Relaxed structures from a DFT study of P substituting for Al at the coincidence interface of Al-terminated θ-CuAl2(001) with N-terminated WC-type TaN(0001)

They can include metastable forms and reference structures, such as a clean host or a free molecule. Learned potentials proposed many of the starting structures, and made any amorphous part.

A slab (Al70Cu35N60Ta45), relaxed in r2SCAN with the first 48 atoms held:
210
Lattice="6.0007 6.0007 0 -12.0015 6.0007 0 0 0 35.67" pbc="T T F"
Ta 0.441 1.294 13.439
Ta 2.414 3.296 13.401
Ta -6.003 5.741 13.444
Ta -8.792 6.501 13.379
Ta -3.972 7.672 13.428
Ta -4.737 10.483 13.443
Ta -2.379 2.1 13.466
Ta -5.167 2.895 13.484
Ta -0.363 4.107 13.478
Ta -3.17 4.881 13.535
Ta 4.445 5.267 13.467
Ta 1.62 6.073 13.479
Ta -1.151 6.881 13.515
Ta -6.811 8.509 13.485
Ta -2.006 9.705 13.464
N 0.851 2.896 14.829
N -1.916 3.66 14.823
N -4.884 4.519 14.79
N -7.643 5.353 14.808
N 0.045 5.705 14.819
N -10.351 6.089 14.806
N -2.757 6.54 14.824
N -5.588 7.357 14.766
N 2.057 7.645 14.844
N -8.462 8.091 14.787
N -3.585 9.213 14.848
N -1.157 0.886 14.882
N 2.834 4.846 14.869
N -6.291 10.122 14.871
N -0.752 8.518 15.038
Al -6.489 4.3 15.822
Al -5.239 8.851 15.843
Al -0.708 2.571 15.868
Al 3.184 6.413 15.864
Al -8.789 6.513 15.942
Al -2.411 8.03 15.896
Al -5.866 11.696 15.854
Al 2.431 3.262 15.98
Cu -4.394 6.072 15.993
Al 0.871 7.958 16.275
Cu -2.256 4.601 16.615
Al 0.235 5.35 16.665
Al -6.303 6.619 17.544
Al -4.516 4.263 17.617
Cu -1.063 0.654 17.703
Cu -2.762 2.56 17.84
Cu -3.429 9.233 17.809
Cu -8.434 8.206 17.868
N -1.25 0.968 6.515
N 0.751 2.969 6.51
N -2.046 3.766 6.535
N -4.841 4.563 6.535
N 2.753 4.971 6.513
N -7.643 5.362 6.508
N -0.045 5.766 6.534
N -10.449 6.167 6.499
N -2.842 6.562 6.536
N -5.645 7.365 6.512
N 1.956 7.767 6.533
N -8.447 8.169 6.498
N -0.841 8.562 6.533
N -3.644 9.365 6.512
N -6.45 10.17 6.506
Ta 0.403 1.315 7.564
Ta -2.394 2.114 7.592
Ta -5.192 2.912 7.6
Ta 2.405 3.318 7.561
Ta -0.393 4.114 7.589
Ta -3.191 4.912 7.605
Ta 4.405 5.317 7.573
Ta -5.994 5.714 7.578
Ta 1.607 6.115 7.591
Ta -8.796 6.516 7.553
Ta -1.191 6.912 7.602
Ta -3.994 7.715 7.579
Ta -6.795 8.516 7.566
Ta -1.993 9.714 7.578
Ta -4.796 10.515 7.564
N -1.177 0.893 9.141
N 0.822 2.896 9.135
N 2.827 4.899 9.139
N -7.568 5.285 9.136
N -10.377 6.09 9.124
N -5.571 7.291 9.14
N -8.372 8.095 9.125
N -3.567 9.287 9.14
N -6.373 10.092 9.134
N -1.975 3.694 9.162
N -4.768 4.488 9.163
N 0.027 5.695 9.161
N -2.766 6.486 9.165
N 2.027 7.694 9.161
N -0.768 8.487 9.162
Ta 0.423 1.292 10.541
Ta 2.426 3.295 10.535
Ta -8.775 6.49 10.525
Ta -6.774 8.494 10.547
Ta -4.773 10.489 10.542
Ta -2.374 2.093 10.57
Ta -5.172 2.892 10.581
Ta -0.375 4.093 10.568
Ta -3.172 4.889 10.588
Ta 4.429 5.293 10.554
Ta -5.972 5.692 10.555
Ta 1.628 6.094 10.569
Ta -1.17 6.891 10.585
Ta -3.97 7.686 10.554
Ta -1.968 9.687 10.557
N -1.175 0.89 11.993
N 0.82 2.891 11.978
N -1.98 3.698 12.025
N -4.779 4.498 12.026
N 2.834 4.899 11.992
N -7.58 5.293 11.98
N 0.025 5.701 12.019
N -10.387 6.095 11.968
N -2.763 6.479 12.026
N -5.59 7.309 11.982
N 2.022 7.699 12.018
N -8.379 8.103 11.964
N -0.774 8.499 12.023
N -3.571 9.29 11.986
N -6.373 10.095 11.997
Cu -10.686 7.276 17.722
Cu 2.16 6.398 18.079
Cu -0.385 3.388 18.162
Cu -6.937 3.86 18.223
Cu -3.79 6.676 18.244
Cu -6.061 9.085 18.198
Al -8.796 5.527 18.52
Al 3.873 4.604 18.87
Al -2.339 4.719 19.233
Al -1.687 7.634 19.221
Al -5.497 11.415 19.325
Al 0.295 5.639 19.524
Al 1.741 2.923 19.611
Al -4.425 2.517 19.707
Al -1.493 1.477 19.804
Al -5.579 5.417 19.818
Al -7.324 7.428 19.91
Al -4.361 8.572 19.93
Cu -0.516 3.562 20.627
Cu 2.43 6.336 20.588
Cu -9.595 6.589 20.582
Cu -6.539 3.331 20.693
Cu -3.499 6.379 20.718
Cu -6.497 9.538 20.699
Al -7.615 5.404 21.815
Al 4.461 5.477 21.801
Al 0.426 1.459 21.852
Al -2.655 2.566 21.894
Al -1.491 5.511 21.905
Al -2.542 8.435 21.945
Al -4.463 10.445 21.914
Al -4.518 4.352 22.026
Al 1.508 4.422 21.953
Al -5.644 7.337 22.021
Al 0.409 7.365 21.956
Al -8.625 8.528 22.035
Cu -0.535 3.484 23.041
Cu -6.574 3.398 23.15
Cu -3.512 6.429 23.135
Cu 2.434 6.447 23.103
Cu -9.592 6.42 23.179
Cu -6.534 9.463 23.206
Al -5.827 11.668 23.996
Al -1.649 1.597 24.059
Al -8.601 4.366 24.186
Al 3.404 4.372 24.229
Al 0.486 5.389 24.233
Al -5.663 5.516 24.241
Al -4.507 8.44 24.204
Al -4.599 2.451 24.338
Al -2.563 4.426 24.263
Al -7.579 7.43 24.304
Al 1.471 2.409 24.363
Al -1.488 7.316 24.415
Cu -6.736 3.371 25.615
Cu -0.483 3.464 25.584
Cu -3.591 6.484 25.579
Al 2.535 6.416 25.9
Al -6.226 9.824 25.926
Al -10.082 5.797 25.977
Cu -2.789 2.749 26.063
Al -0.746 0.929 26.319
Cu 1.991 4.118 26.268
Cu -5.823 7.359 26.341
Al -4.744 4.507 26.538
Al -7.497 5.56 26.491
Cu 0.114 5.753 26.632
Cu -8.24 8.347 26.55
Al -3.378 9.114 26.556
Cu 1.347 1.921 26.926
Cu -1.666 7.428 27.034
Cu 1 8.041 27.039
Al -2.143 4.945 27.171
Al 4.292 5.058 27.952
Al -0.04 3.619 28.118
Al -3.888 6.827 28.117
Al -6.728 3.376 28.237
Al -2.557 1.905 28.416
Al -9.059 6.499 28.541
Al -4.941 10.478 28.456
Al 1.707 5.691 28.594
Al -6.664 8.484 28.564
Al 2.589 3.136 28.774
Al 0.09 0.996 28.885
Al -6.29 5.893 28.902
Al -4.049 4.176 29.075
Al 0.905 7.863 29.767

A slab (Al69Cu35N60PTa45), relaxed in r2SCAN with the first 48 atoms held:
210
Lattice="6.0007 6.0007 0 -12.0015 6.0007 0 0 0 35.67" pbc="T T F"
Ta 0.441 1.294 13.439
Ta 2.414 3.296 13.401
Ta -6.003 5.741 13.444
Ta -8.792 6.501 13.379
Ta -3.972 7.672 13.428
Ta -4.737 10.483 13.443
Ta -2.379 2.1 13.466
Ta -5.167 2.895 13.484
Ta -0.363 4.107 13.478
Ta -3.17 4.881 13.535
Ta 4.445 5.267 13.467
Ta 1.62 6.073 13.479
Ta -1.151 6.881 13.515
Ta -6.811 8.509 13.485
Ta -2.006 9.705 13.464
N 0.851 2.896 14.829
N -1.916 3.66 14.823
N -4.884 4.519 14.79
N -7.643 5.353 14.808
N 0.045 5.705 14.819
N -10.351 6.089 14.806
N -2.757 6.54 14.824
N -5.588 7.357 14.766
N 2.057 7.645 14.844
N -8.462 8.091 14.787
N -3.585 9.213 14.848
N -1.157 0.886 14.882
N 2.834 4.846 14.869
N -6.291 10.122 14.871
N -0.752 8.518 15.038
Al -6.489 4.3 15.822
Al -5.239 8.851 15.843
Al -0.708 2.571 15.868
Al 3.184 6.413 15.864
Al -8.789 6.513 15.942
Al -2.411 8.03 15.896
Al -5.866 11.696 15.854
Al 2.431 3.262 15.98
Cu -4.394 6.072 15.993
Al 0.871 7.958 16.275
Cu -2.256 4.601 16.615
Al 0.235 5.35 16.665
Al -6.303 6.619 17.544
Al -4.516 4.263 17.617
Cu -1.063 0.654 17.703
Cu -2.762 2.56 17.84
Cu -3.429 9.233 17.809
Cu -8.434 8.206 17.868
N -1.25 0.968 6.515
N 0.751 2.969 6.51
N -2.046 3.766 6.535
N -4.841 4.563 6.535
N 2.753 4.971 6.513
N -7.643 5.363 6.508
N -0.045 5.766 6.534
N -10.449 6.167 6.499
N -2.842 6.563 6.536
N -5.645 7.365 6.513
N 1.956 7.767 6.533
N -8.447 8.169 6.498
N -0.841 8.562 6.533
N -3.644 9.365 6.512
N -6.45 10.17 6.506
Ta 0.403 1.316 7.564
Ta -2.394 2.114 7.592
Ta -5.192 2.912 7.6
Ta 2.405 3.318 7.561
Ta -0.393 4.114 7.589
Ta -3.191 4.912 7.605
Ta 4.405 5.317 7.573
Ta -5.994 5.714 7.578
Ta 1.607 6.115 7.591
Ta -8.796 6.516 7.553
Ta -1.191 6.912 7.603
Ta -3.994 7.715 7.579
Ta -6.795 8.516 7.566
Ta -1.992 9.714 7.578
Ta -4.796 10.515 7.564
N -1.177 0.893 9.141
N 0.822 2.896 9.135
N 2.827 4.899 9.139
N -7.568 5.285 9.136
N -10.377 6.09 9.124
N -5.571 7.291 9.14
N -8.372 8.095 9.125
N -3.567 9.287 9.14
N -6.373 10.092 9.134
N -1.975 3.694 9.162
N -4.768 4.488 9.163
N 0.027 5.695 9.161
N -2.766 6.486 9.165
N 2.027 7.694 9.161
N -0.768 8.487 9.162
Ta 0.423 1.292 10.542
Ta 2.426 3.295 10.535
Ta -8.775 6.49 10.525
Ta -6.774 8.494 10.547
Ta -4.773 10.489 10.542
Ta -2.374 2.093 10.571
Ta -5.172 2.892 10.581
Ta -0.375 4.094 10.568
Ta -3.172 4.889 10.588
Ta 4.429 5.293 10.554
Ta -5.972 5.692 10.555
Ta 1.628 6.094 10.569
Ta -1.17 6.891 10.585
Ta -3.97 7.686 10.554
Ta -1.968 9.687 10.557
N -1.175 0.89 11.993
N 0.82 2.891 11.978
N -1.98 3.698 12.025
N -4.779 4.498 12.026
N 2.835 4.899 11.992
N -7.58 5.293 11.98
N 0.025 5.701 12.019
N -10.387 6.095 11.968
N -2.763 6.479 12.026
N -5.59 7.309 11.982
N 2.022 7.7 12.018
N -8.379 8.103 11.964
N -0.774 8.499 12.023
N -3.571 9.291 11.986
N -6.373 10.096 11.997
Cu -10.677 7.272 17.743
Cu 2.152 6.401 18.081
Cu -0.388 3.379 18.17
Cu -6.929 3.849 18.205
Cu -3.795 6.679 18.242
Cu -6.072 9.092 18.193
Al -8.776 5.517 18.519
Al 3.866 4.615 18.895
Al -2.34 4.729 19.221
Al -1.688 7.635 19.207
Al -5.486 11.397 19.304
Al 0.289 5.629 19.521
Al 1.726 2.953 19.622
Al -4.419 2.511 19.697
Al -1.495 1.466 19.814
Al -5.578 5.436 19.804
Al -7.321 7.45 19.91
Al -4.386 8.576 19.922
Cu -9.608 6.619 20.547
Cu -0.547 3.559 20.642
Cu 2.419 6.328 20.594
Cu -6.536 3.343 20.653
Cu -3.505 6.393 20.712
Cu -6.504 9.55 20.717
Al -7.639 5.424 21.767
Al 4.48 5.5 21.832
Al 0.406 1.458 21.877
Al -2.673 2.533 21.915
Al -1.511 5.518 21.9
Al 0.389 7.389 21.93
Al -2.575 8.498 21.893
Al -4.498 10.485 21.908
Al -4.517 4.361 21.997
Al 1.466 4.431 21.978
Al -5.656 7.35 22.039
Al -8.625 8.549 22.038
Cu -6.586 3.472 23.092
Cu -0.584 3.487 23.064
Cu -3.549 6.448 23.122
Cu -9.595 6.475 23.124
Cu 2.396 6.458 23.119
Cu -6.541 9.476 23.231
Al -1.616 1.519 24.089
Al 3.38 4.402 24.139
Al -8.64 4.453 24.127
Al -5.724 11.631 24.141
Al -2.645 4.385 24.232
Al 0.313 5.511 24.173
Al -1.582 7.471 24.219
Al -4.609 2.491 24.31
Al 1.448 2.464 24.334
Al -5.569 5.46 24.321
Al -7.559 7.381 24.324
Al -4.552 8.444 24.255
Cu -6.666 3.368 25.562
Cu -0.571 3.452 25.559
Cu -3.55 6.474 25.61
Al 2.447 6.338 25.788
Al -6.524 9.723 25.985
Cu -2.846 2.628 26.143
Al -10.071 5.95 26.226
Cu -5.731 7.331 26.357
Al -3.151 9.207 26.369
Al -0.765 0.987 26.47
Cu 2.952 4.113 26.543
Al -7.393 5.492 26.488
Al -4.674 4.379 26.736
Cu 0.305 5.458 26.663
Cu -8.277 7.778 26.727
Cu 1.29 2.307 26.812
P -2.083 4.985 26.773
Cu -1.518 7.346 26.779
Cu 0.965 7.851 27.207
Al -0.896 9.339 28.198
Al -0.368 3.458 28.281
Al 4.649 5.09 28.342
Al -3.741 7.485 28.299
Al -4.611 10.198 28.383
Al -2.694 1.828 28.539
Al 1.899 5.505 28.567
Al -6.579 8.347 28.581
Al 0.711 0.837 28.795
Al 2.719 2.93 28.848
Al -5.75 5.773 28.818
Al -8.546 6.196 28.857
Al -0.806 6.271 28.893
Al -2.988 4.585 29.096

A slab (Al69Cu35N60PTa45), relaxed in r2SCAN with the first 48 atoms held:
210
Lattice="6.0007 6.0007 0 -12.0015 6.0007 0 0 0 35.67" pbc="T T F"
Ta 0.441 1.294 13.439
Ta 2.414 3.296 13.401
Ta -6.003 5.741 13.444
Ta -8.792 6.501 13.379
Ta -3.972 7.672 13.428
Ta -4.737 10.483 13.443
Ta -2.379 2.1 13.466
Ta -5.167 2.895 13.484
Ta -0.363 4.107 13.478
Ta -3.17 4.881 13.535
Ta 4.445 5.267 13.467
Ta 1.62 6.073 13.479
Ta -1.151 6.881 13.515
Ta -6.811 8.509 13.485
Ta -2.006 9.705 13.464
N 0.851 2.896 14.829
N -1.916 3.66 14.823
N -4.884 4.519 14.79
N -7.643 5.353 14.808
N 0.045 5.705 14.819
N -10.351 6.089 14.806
N -2.757 6.54 14.824
N -5.588 7.357 14.766
N 2.057 7.645 14.844
N -8.462 8.091 14.787
N -3.585 9.213 14.848
N -1.157 0.886 14.882
N 2.834 4.846 14.869
N -6.291 10.122 14.871
N -0.752 8.518 15.038
Al -6.489 4.3 15.822
Al -5.239 8.851 15.843
Al -0.708 2.571 15.868
Al 3.184 6.413 15.864
Al -8.789 6.513 15.942
Al -2.411 8.03 15.896
Al -5.866 11.696 15.854
Al 2.431 3.262 15.98
Cu -4.394 6.072 15.993
Al 0.871 7.958 16.275
Cu -2.256 4.601 16.615
Al 0.235 5.35 16.665
Al -6.303 6.619 17.544
Al -4.516 4.263 17.617
Cu -1.063 0.654 17.703
Cu -2.762 2.56 17.84
Cu -3.429 9.233 17.809
Cu -8.434 8.206 17.868
N -1.25 0.968 6.515
N 0.751 2.969 6.51
N -2.046 3.766 6.535
N -4.841 4.563 6.535
N 2.753 4.971 6.513
N -7.643 5.362 6.508
N -0.045 5.766 6.534
N -10.449 6.167 6.499
N -2.842 6.562 6.536
N -5.645 7.365 6.513
N 1.956 7.767 6.533
N -8.447 8.169 6.498
N -0.841 8.561 6.533
N -3.644 9.365 6.512
N -6.45 10.17 6.506
Ta 0.403 1.315 7.564
Ta -2.394 2.114 7.592
Ta -5.192 2.912 7.6
Ta 2.405 3.318 7.561
Ta -0.393 4.114 7.589
Ta -3.191 4.912 7.605
Ta 4.405 5.317 7.573
Ta -5.993 5.714 7.578
Ta 1.607 6.115 7.591
Ta -8.796 6.516 7.553
Ta -1.191 6.912 7.603
Ta -3.994 7.715 7.579
Ta -6.795 8.516 7.566
Ta -1.993 9.713 7.578
Ta -4.796 10.515 7.564
N -1.177 0.893 9.141
N 0.822 2.896 9.135
N 2.827 4.899 9.139
N -7.568 5.285 9.136
N -10.377 6.09 9.124
N -5.57 7.291 9.14
N -8.372 8.095 9.124
N -3.567 9.287 9.14
N -6.373 10.092 9.134
N -1.975 3.694 9.162
N -4.768 4.488 9.163
N 0.028 5.695 9.161
N -2.765 6.486 9.165
N 2.027 7.694 9.161
N -0.768 8.487 9.162
Ta 0.423 1.292 10.541
Ta 2.426 3.294 10.534
Ta -8.775 6.49 10.525
Ta -6.774 8.494 10.546
Ta -4.773 10.489 10.542
Ta -2.374 2.093 10.57
Ta -5.172 2.892 10.581
Ta -0.375 4.093 10.568
Ta -3.172 4.889 10.588
Ta 4.429 5.293 10.554
Ta -5.971 5.692 10.555
Ta 1.628 6.094 10.569
Ta -1.17 6.891 10.585
Ta -3.97 7.686 10.554
Ta -1.968 9.687 10.557
N -1.175 0.89 11.993
N 0.82 2.891 11.978
N -1.981 3.698 12.025
N -4.779 4.498 12.026
N 2.834 4.899 11.991
N -7.58 5.293 11.98
N 0.025 5.701 12.019
N -10.387 6.095 11.968
N -2.763 6.479 12.026
N -5.59 7.309 11.982
N 2.022 7.7 12.018
N -8.378 8.102 11.964
N -0.774 8.499 12.023
N -3.571 9.29 11.986
N -6.373 10.095 11.997
Cu -10.68 7.266 17.71
Cu 2.155 6.405 18.084
Cu -0.394 3.394 18.167
Cu -6.931 3.854 18.224
Cu -3.782 6.683 18.246
Cu -6.055 9.087 18.193
Al -8.787 5.524 18.517
Al 3.868 4.611 18.902
Al -2.346 4.731 19.233
Al -1.679 7.641 19.235
Al -5.497 11.423 19.317
Al 0.292 5.641 19.521
Al 1.725 2.933 19.592
Al -4.457 2.525 19.694
Al -1.503 1.488 19.799
Al -5.572 5.428 19.815
Al -7.314 7.436 19.901
Al -4.345 8.587 19.93
Cu -0.539 3.567 20.631
Cu 2.416 6.374 20.596
Cu -9.594 6.61 20.569
Cu -6.543 3.353 20.719
Cu -3.494 6.396 20.733
Cu -6.485 9.543 20.695
Al 0.415 1.465 21.836
Al -7.602 5.435 21.799
Al 4.467 5.499 21.758
Al -2.671 2.558 21.913
Al 1.456 4.471 21.946
Al -1.494 5.527 21.92
Al -4.465 10.453 21.91
Al -4.518 4.378 22.035
Al -5.62 7.355 22.008
Al 0.397 7.404 21.985
Al -2.542 8.467 21.975
Al -8.647 8.56 21.995
Cu -0.554 3.474 23.035
Cu 2.406 6.489 23.119
Cu -6.544 3.434 23.194
Cu -9.619 6.453 23.155
Cu -3.522 6.462 23.162
Cu -6.562 9.473 23.197
Al -5.833 11.658 24
Al -1.665 1.601 24.143
Al 3.316 4.446 24.06
Al -8.539 4.422 24.153
Al -2.612 4.378 24.213
Al 0.327 5.507 24.221
Al -7.563 7.369 24.21
Al -4.487 8.54 24.183
Al 1.472 2.507 24.315
Al -5.575 5.505 24.299
Al -4.587 2.468 24.402
Al -1.574 7.458 24.482
Cu -0.513 3.439 25.527
Cu -3.631 6.562 25.64
Cu -6.632 3.435 25.716
Al -9.9 6.063 25.782
Al -6.728 9.813 25.832
Al 2.552 6.405 25.894
Cu -5.836 7.522 26.09
Cu -2.801 2.77 26.33
Al -0.674 0.79 26.401
Cu 2.702 4.071 26.43
Al -7.331 5.622 26.441
Al -3.231 9.245 26.444
Al -1.941 5.183 26.698
Cu 0.454 5.446 26.695
Cu -8.28 7.839 26.675
Cu 1.29 2.13 26.809
Al -4.608 4.498 26.815
Cu 0.885 7.916 27.046
Cu -1.67 7.597 27.327
Al -4.195 7.095 28.046
Al -4.993 10.523 27.963
Al -0.332 3.427 28.098
Al -6.861 3.762 28.292
Al 4.413 4.982 28.301
Al -6.562 8.436 28.366
Al -2.493 1.481 28.558
Al -8.914 6.117 28.553
Al 1.799 5.401 28.747
Al 2.675 2.84 28.823
Al 0.396 0.958 28.933
Al -2.819 4.001 29.012
Al -0.802 6.006 29.004
P -4.932 5.051 29.199

A slab (Al69Cu35N60PTa45), relaxed in r2SCAN with the first 48 atoms held:
210
Lattice="6.0007 6.0007 0 -12.0015 6.0007 0 0 0 35.67" pbc="T T F"
Ta 0.441 1.294 13.439
Ta 2.414 3.296 13.401
Ta -6.003 5.741 13.444
Ta -8.792 6.501 13.379
Ta -3.972 7.672 13.428
Ta -4.737 10.483 13.443
Ta -2.379 2.1 13.466
Ta -5.167 2.895 13.484
Ta -0.363 4.107 13.478
Ta -3.17 4.881 13.535
Ta 4.445 5.267 13.467
Ta 1.62 6.073 13.479
Ta -1.151 6.881 13.515
Ta -6.811 8.509 13.485
Ta -2.006 9.705 13.464
N 0.851 2.896 14.829
N -1.916 3.66 14.823
N -4.884 4.519 14.79
N -7.643 5.353 14.808
N 0.045 5.705 14.819
N -10.351 6.089 14.806
N -2.757 6.54 14.824
N -5.588 7.357 14.766
N 2.057 7.645 14.844
N -8.462 8.091 14.787
N -3.585 9.213 14.848
N -1.157 0.886 14.882
N 2.834 4.846 14.869
N -6.291 10.122 14.871
N -0.752 8.518 15.038
Al -6.489 4.3 15.822
Al -5.239 8.851 15.843
Al -0.708 2.571 15.868
Al 3.184 6.413 15.864
Al -8.789 6.513 15.942
Al -2.411 8.03 15.896
Al -5.866 11.696 15.854
Al 2.431 3.262 15.98
Cu -4.394 6.072 15.993
Al 0.871 7.958 16.275
Cu -2.256 4.601 16.615
Al 0.235 5.35 16.665
Al -6.303 6.619 17.544
Al -4.516 4.263 17.617
Cu -1.063 0.654 17.703
Cu -2.762 2.56 17.84
Cu -3.429 9.233 17.809
Cu -8.434 8.206 17.868
N -1.25 0.968 6.515
N 0.751 2.969 6.51
N -2.046 3.766 6.535
N -4.841 4.563 6.535
N 2.753 4.971 6.513
N -7.643 5.362 6.508
N -0.044 5.766 6.534
N -10.449 6.167 6.499
N -2.842 6.562 6.536
N -5.645 7.365 6.513
N 1.956 7.767 6.533
N -8.447 8.169 6.498
N -0.841 8.562 6.533
N -3.643 9.365 6.512
N -6.45 10.17 6.506
Ta 0.403 1.316 7.564
Ta -2.394 2.114 7.592
Ta -5.192 2.912 7.6
Ta 2.405 3.318 7.561
Ta -0.393 4.114 7.589
Ta -3.191 4.912 7.605
Ta 4.405 5.317 7.573
Ta -5.993 5.714 7.578
Ta 1.607 6.115 7.591
Ta -8.796 6.516 7.553
Ta -1.191 6.912 7.603
Ta -3.994 7.715 7.579
Ta -6.795 8.516 7.566
Ta -1.992 9.714 7.578
Ta -4.796 10.515 7.564
N -1.177 0.893 9.141
N 0.822 2.896 9.135
N 2.827 4.899 9.14
N -7.568 5.285 9.136
N -10.377 6.09 9.124
N -5.571 7.291 9.14
N -8.372 8.095 9.125
N -3.567 9.287 9.14
N -6.373 10.092 9.134
N -1.974 3.694 9.162
N -4.768 4.488 9.163
N 0.028 5.695 9.161
N -2.766 6.486 9.165
N 2.027 7.694 9.161
N -0.768 8.487 9.162
Ta 0.423 1.292 10.541
Ta 2.426 3.294 10.535
Ta -8.775 6.49 10.525
Ta -6.774 8.494 10.547
Ta -4.773 10.489 10.542
Ta -2.374 2.093 10.571
Ta -5.172 2.892 10.581
Ta -0.375 4.093 10.568
Ta -3.172 4.889 10.588
Ta 4.429 5.293 10.554
Ta -5.971 5.692 10.555
Ta 1.628 6.094 10.569
Ta -1.17 6.891 10.585
Ta -3.97 7.686 10.554
Ta -1.968 9.687 10.557
N -1.175 0.89 11.993
N 0.82 2.891 11.978
N -1.981 3.698 12.025
N -4.779 4.498 12.026
N 2.835 4.899 11.992
N -7.58 5.293 11.98
N 0.025 5.701 12.019
N -10.387 6.095 11.968
N -2.763 6.479 12.026
N -5.59 7.309 11.982
N 2.022 7.7 12.018
N -8.379 8.102 11.964
N -0.774 8.499 12.023
N -3.571 9.291 11.986
N -6.373 10.095 11.997
Cu -10.68 7.273 17.72
Cu 2.163 6.4 18.092
Cu -0.392 3.391 18.165
Cu -6.929 3.852 18.218
Cu -3.787 6.684 18.245
Cu -6.058 9.093 18.195
Al -8.782 5.521 18.512
Al 3.874 4.609 18.902
Al -2.349 4.731 19.231
Al -1.683 7.643 19.223
Al -5.494 11.426 19.317
Al 0.285 5.643 19.517
Al 1.727 2.954 19.601
Al -4.446 2.52 19.698
Al -1.507 1.473 19.807
Al -5.575 5.434 19.81
Al -7.311 7.44 19.904
Al -4.349 8.597 19.931
Cu -0.544 3.567 20.621
Cu 2.41 6.351 20.61
Cu -9.591 6.621 20.55
Cu -6.547 3.352 20.696
Cu -3.496 6.403 20.724
Cu -6.488 9.55 20.7
Al 0.422 1.459 21.832
Al -7.603 5.438 21.81
Al 4.473 5.5 21.796
Al -2.688 2.547 21.908
Al -1.499 5.523 21.916
Al -4.467 10.478 21.908
Al -4.527 4.375 22.018
Al 1.452 4.45 21.976
Al -5.625 7.363 22.015
Al 0.39 7.403 21.982
Al -2.55 8.482 21.96
Al -8.632 8.558 22.014
Cu -0.575 3.47 23.02
Cu -9.588 6.471 23.144
Cu -3.535 6.457 23.139
Cu 2.39 6.461 23.136
Cu -6.563 3.453 23.162
Cu -6.544 9.493 23.195
Al -1.627 1.536 24.08
Al 3.338 4.414 24.105
Al -5.744 11.646 24.06
Al -8.577 4.444 24.167
Al -2.627 4.364 24.191
Al -4.507 8.518 24.206
Al 1.453 2.483 24.285
Al -5.578 5.499 24.309
Al 0.305 5.484 24.268
Al -7.524 7.384 24.255
Al -4.609 2.461 24.363
Al -1.568 7.462 24.397
Cu -0.544 3.396 25.497
Cu -3.595 6.499 25.591
Cu -6.612 3.427 25.677
Al 2.522 6.386 25.852
Al -6.637 9.838 25.872
Al -9.956 6.062 25.976
Cu -2.841 2.74 26.236
Cu -5.742 7.558 26.242
Al -0.709 0.934 26.409
Al -7.36 5.59 26.445
Cu 2.905 4.131 26.539
Al -3.222 9.225 26.456
Cu -8.219 7.851 26.648
Al -1.94 5.083 26.708
Cu 1.337 2.301 26.804
Al -4.631 4.487 26.832
Cu 0.521 5.261 26.785
Cu -1.545 7.477 27.07
Cu 0.925 7.871 27.095
Al -3.867 6.985 28.025
Al -0.481 3.256 28.138
Al -6.827 3.538 28.277
Al 4.571 5.129 28.298
Al -5.291 9.447 28.26
Al -2.736 1.64 28.528
Al -9.075 5.056 28.547
Al -6.724 7.169 28.637
Al -11.237 6.691 28.669
Al 1.914 5.308 28.813
Al -9.115 8.79 28.817
Al -0.752 6.007 28.948
Al -2.855 4.21 29.19
P -5.151 5.211 29.195
